{"compound": "(0001) surface of β-Si₃N₄ terminated by Cl (6.0 nm⁻²) and NH (6.0 nm⁻²)", "system": "etch step (*N)2(*NH)SiCl + HF(g) + HF(g) → (*N)2(*NH)SiF + HCl(g) + HF(g) (HF replacing Cl, with a second HF as the proton's relay), 1.50 nm² surface cell", "method": "transition-state theory on r2SCAN+rVV10", "remark": "this method missed its lab check on barriers", "log₁₀ of the surface reaction rate constant k (s⁻¹) from the adsorbed state at 25 °C": -15.1, "log₁₀ of the surface reaction rate constant k (s⁻¹) from the adsorbed state at 250 °C": -4.3, "log₁₀ of the surface reaction rate constant k (s⁻¹) from the adsorbed state at 600 °C": 1.4}
{"compound": "amorphous SiO₂ surface with an OH density of 4.1 nm⁻²", "system": "etch step (*O)3Si(OH) + HF(g) + MeOH(g) → (*O)3SiF + CH3OH(g) + H2O(g) (HF replacing OH, with MeOH as the proton's relay), 1.45 nm² cell, Si site starting with 1.59, 1.61, 1.64 and 1.65 Å bonds to O", "method": "transition-state theory on rev-vdW-DF2//r2SCAN+rVV10", "remark": "r2SCAN+rVV10 missed its lab check on barriers; one patch of a glass that a learned potential made; one site of one small amorphous model; the products lie above the transition state; the surface is metastable, as it has a lower form", "log10 k (k in s⁻¹) at 25 °C, starting from the adsorbed state": -4.4, "log10 k (k in s⁻¹) at 250 °C, starting from the adsorbed state": 2.6, "log10 k (k in s⁻¹) at 600 °C, starting from the adsorbed state": 6.3}
{"compound": "otherwise unpassivated Si(001)-(2×1)", "system": "reaction PHC(CH3)3* → PH* + H* + CH2C(CH3)2(g) (β-hydride elimination; the group's β H atom goes to a surface Si atom that is three or more bonds from its site) at the two atoms of one dimer (Si-PHC(CH3)3 and Si-H), 2.36 nm² surface cell", "method": "transition-state theory on RPBE//r2SCAN+rVV10", "remark": "not checked against measurements; the surface rearranged as it relaxed", "log10(k/s⁻¹) at 400 °C": 3.3, "log10(k/s⁻¹) at 600 °C": 5.6, "log10(k/s⁻¹) at 800 °C": 7.0, "log10(k/s⁻¹) at 1000 °C": 8.0}
{"compound": "otherwise H-covered Si(001)-2×1 with rebonded SB steps", "system": "reaction SiH4(g) → SiH3* + H* (dissociative adsorption; SiH3 goes to the Ge atom and H to the Si atom) at two neighbouring rebonded atoms at a step's foot (bare Si and bare Ge), 4.73 nm² cell", "method": "transition-state theory on HSE06-D3(BJ)//r2SCAN+rVV10", "remark": "r2SCAN+rVV10 missed its lab check on barriers", "log10 k (s⁻¹) for barrier crossing from the adsorbed state, 1000 °C": 11.6}
{"compound": "hydroxylated bixbyite Y₂O₃(111), OH_br density = 3.1 nm⁻² (br = bridging)", "system": "reaction OH* + aniline → NHPh* + H2O (surface group's replacement), 1.94 nm² surface cell", "method": "transition-state theory on ωB97M-V//r2SCAN+rVV10", "remark": "not checked against measurements; a higher saddle may lie on the way; the product isn't quite the equation's; the products lie above the transition state", "log10 k (s⁻¹) for barrier crossing from the adsorbed state, 100 °C": 1.6, "log10 k (s⁻¹) for barrier crossing from the adsorbed state, 200 °C": 4.1, "log10 k (s⁻¹) for barrier crossing from the adsorbed state, 300 °C": 5.7, "log10 k (s⁻¹) for barrier crossing from the adsorbed state, 400 °C": 6.8}
{"compound": "Ge(100)-(2×1)-H with singly H-terminated dimer atoms", "system": "reaction Ge-H* + ZnEt2 → Ge-ZnEt* + C2H6 (ligand exchange on a hydrogen-ended surface), 1.28 nm² surface cell", "method": "transition-state theory on r2SCAN+rVV10", "remark": "not checked against measurements", "log10 k (s⁻¹) for barrier crossing from the adsorbed state, 100 °C": -1.7, "log10 k (s⁻¹) for barrier crossing from the adsorbed state, 200 °C": 1.4, "log10 k (s⁻¹) for barrier crossing from the adsorbed state, 300 °C": 3.4, "log10 k (s⁻¹) for barrier crossing from the adsorbed state, 400 °C": 4.8}
{"compound": "hydroxylated TiO₂(001) (anatase), 4.7 terminal OH nm⁻²", "system": "etch step *Ti + *OH + HF(g) + HF(g) → *Ti-F + HF(g) + H2O(g) (HF turning OH into H2O, with a second HF as the proton's relay), 1.28 nm² surface cell", "method": "transition-state theory on ωB97M-V//r2SCAN+rVV10", "remark": "not checked against measurements; the products lie above the transition state", "log10 k (k in s⁻¹) at 25 °C, starting from the adsorbed state": 5.3, "log10 k (k in s⁻¹) at 250 °C, starting from the adsorbed state": 8.0, "log10 k (k in s⁻¹) at 600 °C, starting from the adsorbed state": 9.4}
{"compound": "clean GaN(10-10)", "system": "reaction NH3(g) → NH2* + H* (dissociative adsorption; NH2 goes to the Ga atom and H to the N atom) at two bonded surface atoms (bare Ga and bare N), 1.32 nm² cell", "method": "transition-state theory on RPBE//r2SCAN+rVV10", "remark": "r2SCAN+rVV10 missed its lab check on barriers", "log10 k (s⁻¹) for barrier crossing from the adsorbed state, 700 °C": 9.6, "log10 k (s⁻¹) for barrier crossing from the adsorbed state, 900 °C": 10.3, "log10 k (s⁻¹) for barrier crossing from the adsorbed state, 1100 °C": 10.7}
{"compound": "H-covered In0.25Ga0.75N(000-1)", "system": "reaction Mg(C5H5)2(g) + H* → MgC5H5* + C5H6(g) (exchange with a surface group; the molecule's C atom bonds to the surface group's H atom, and the rest of the molecule stays on the surface) at a surface N atom, H on three top atoms in four, 1.11 nm² cell", "method": "transition-state theory on ωB97M-V//r2SCAN+rVV10", "remark": "not checked against measurements; a higher saddle may lie on the way; a lower path may exist; one random arrangement of the alloy", "log10 k (s⁻¹) for barrier crossing from the adsorbed state, 700 °C": -0.2, "log10 k (s⁻¹) for barrier crossing from the adsorbed state, 900 °C": 2.1, "log10 k (s⁻¹) for barrier crossing from the adsorbed state, 1100 °C": 3.8}
{"compound": "hydroxylated α-Al2O3(0001), with 15.3 bridging OH per nm²", "system": "reaction O-H* + SiH2Cl2 → O-SiH2Cl* + HCl (first ligand exchange), 1.37 nm² cell", "method": "transition-state theory on rev-vdW-DF2//r2SCAN+rVV10", "remark": "r2SCAN+rVV10 missed its lab check on barriers; the products lie above the transition state", "log10 k (s⁻¹) for barrier crossing from the adsorbed state, 300 °C": 10.5, "log10 k (s⁻¹) for barrier crossing from the adsorbed state, 400 °C": 10.7}
{"compound": "biaxially strained (+3.0%) clean Si(001)-(2×1)", "system": "reaction N (adatom) + Si (top layer) → N (top layer) + Si (adatom) (an adatom's exchange into the top layer), 2.51 nm² surface cell", "method": "transition-state theory on HSE06-D3(BJ)//r2SCAN+rVV10", "remark": "not checked against measurements; a bare dimer is flat rather than buckled in some state; its electronic state is in doubt; on this stretched face a flat dimer may be lower", "log10(k/s⁻¹) at 400 °C": 3.7, "log10(k/s⁻¹) at 600 °C": 5.8, "log10(k/s⁻¹) at 800 °C": 7.2, "log10(k/s⁻¹) at 1000 °C": 8.1}
{"compound": "adsorbate-free GaN(101̄0)", "system": "reaction NH3(g) → NH2* + H* (dissociative adsorption; NH2 goes to the Al atom and H to the N atom) at two bonded surface atoms (bare Al and bare N), 1.32 nm² surface cell", "method": "transition-state theory on ωB97M-V//r2SCAN+rVV10", "remark": "r2SCAN+rVV10 missed its lab check on barriers", "log10 k (s⁻¹) for barrier crossing from the adsorbed state, 700 °C": 9.3, "log10 k (s⁻¹) for barrier crossing from the adsorbed state, 900 °C": 10.0, "log10 k (s⁻¹) for barrier crossing from the adsorbed state, 1100 °C": 10.5}